Computed values

hydroxylated α-cristobalite SiO2(101) (single silanols, 4.9 OH/nm²), reaction O-H* + GeH4 → O-GeH3* + H2 (first ligand exchange), 1.63 nm² cell | transition-state theory on HSE06-D3(BJ)//r²SCAN+rVV10 with a CCSD(T) cluster correction (remark: r2SCAN+rVV10 missed its lab check on barriers) | common logarithm of the reaction rate in s⁻¹ per open site under 1 Torr of reactant gas at 100 °C -23.7 | common logarithm of the reaction rate in s⁻¹ per open site under 1 Torr of reactant gas at 200 °C -18.1 | common logarithm of the reaction rate in s⁻¹ per open site under 1 Torr of reactant gas at 300 °C -14.4 | common logarithm of the reaction rate in s⁻¹ per open site under 1 Torr of reactant gas at 400 °C -11.8 | common logarithm of the rate coefficient in s⁻¹ for reaction from the adsorbed state at T = 100 °C -17.3 | common logarithm of the rate coefficient in s⁻¹ for reaction from the adsorbed state at T = 200 °C -11.2
H-terminated Si(100)-(2×1), one H per dimer atom, etch step (*Si)SiBr3 + Br(g) → *Si• + SiBr4(g) (Br• breaking the last Si-Si back bond; once the site has reacted with 2 HBr), 1.18 nm² cell | transition-state theory on r²SCAN+rVV10 (remark: this method missed its lab check on barriers; a barrierless path may exist; semilocal DFT tends to lower or remove radicals' barriers; the path was followed in a higher electronic state; without the halogen atom's spin-orbit coupling) | log10 of the gas-surface reaction rate per open site in s⁻¹ at 1 Torr and 25 °C, gas phase as the initial state 0.1 | log10 of the gas-surface reaction rate per open site in s⁻¹ at 1 Torr and 250 °C, gas phase as the initial state 1.8 | log10 of the gas-surface reaction rate per open site in s⁻¹ at 1 Torr and 600 °C, gas phase as the initial state 2.7
(111)-oriented germanium in which every top surface atom carries one H atom, etch step (*Ge)SiH(OH)2 + H2O(g) → *GeH + SiH(OH)3(g) (H2O breaking the last Si-Ge back bond), 1.25 nm² cell | transition-state theory on r²SCAN+rVV10 (remark: this method missed its lab check on barriers) | log10 of the elementary-step rate per free surface site in s⁻¹ from the gas at p = 1 Torr and T = 25 °C -9.9 | log10 of the elementary-step rate per free surface site in s⁻¹ from the gas at p = 1 Torr and T = 250 °C -4.7 | log10 of the elementary-step rate per free surface site in s⁻¹ from the gas at p = 1 Torr and T = 600 °C -1.9 | common logarithm of the rate coefficient in s⁻¹ for crossing the barrier from the adsorbed state at 25 °C -6.2 | common logarithm of the rate coefficient in s⁻¹ for crossing the barrier from the adsorbed state at 250 °C 1.7 | common logarithm of the rate coefficient in s⁻¹ for crossing the barrier from the adsorbed state at 600 °C 5.8